[HSE12] tetragonal TbNi2B2C (I4/mmm, no. 139): magnetization M = 1.10 μB per atom
[HSE06] tetragonal Y3Ni2Zn (101) surface (P4/mmm, no. 123), film 12.9 angstroms in thickness: density of states N(E) averaged over approximately E_F ± 0.2 eV = 0.526 states/eV per atom
[HSE06] triclinic Hg4SSe2Te (P1, no. 1), Vac_Hg× center (next to 1 S, 1 Se and 2 Te), 32-atom cell, chemical potentials of the pure elements (remark: doubtful: it includes the strain energy of another functional's geometry): defect formation enthalpy ΔH_f = 2.21 eV
[r2SCAN] monoclinic Y6SbTe3S2 (010) surface (C2/m, no. 12), film 12.3 angstroms in thickness: density of states N(E) averaged over approximately E_F ± 0.2 eV = 0.505 states/eV per atom
[HSE06] rhombohedral InGaZnO4 (R3m, no. 160), Na_In center, on 1 of 7 sublattice sites: theoretical max. energy gap near E_F = 2.577 eV, theoretical E_LUMO − E_HOMO = 0.071 eV, total spin magnetic moment of the cell = 2 μB, maximum site-projected spin moment = 0.262 μB [expt.: undoped InGaZnO4 (R-3m): band gap 3.5 eV (single crystal)]
[HSE06] PdZrSb2, slab cut parallel to the (100) plane, thickness: approx. 8 Å, indexing: ordered cell, substitution: As for outermost Sb: vacuum work function = 4.45 eV
[r2SCAN+D3(BJ)] monoclinic Sb4SSeTe4 (Cm, no. 8), freestanding sheet, 1-layer slab: effective mass of electrons = 0.13 mₑ
[PET-OMAD-S (machine-learned potential)] orthorhombic ZrTi7N8 (Cmmm, no. 65), Vac_Ti× center (site 2 of 4), 32-atom cell, chemical potentials of the pure elements: defect formation enthalpy ΔH_f = 4.07 eV
[r2SCAN] purple plague (AuAl2) (Fm-3m), Bi substituting for Al, 1 in 32 (remark: doubtful): substitution energy = 1.74 eV
[PBEsol] hexagonal Ni2SnSb (P-6m2, no. 187): softest optical mode frequency at q = 0 (negative if unstable) = 140.2 cm-1
[r2SCAN] trigonal SrAuSi (P3m1, no. 156), Vac_Au× center, supercell of 54 atoms: density of states N(E) averaged over approximately E_F ± 0.4 eV = 0.527 states/eV per atom
[PBEsol] trigonal Ga4Al2PSb5 (P3m1, no. 156), Ge_Ga center (site 4 of 4), on 1 of 12 sublattice sites: substitution energy = 0.96 eV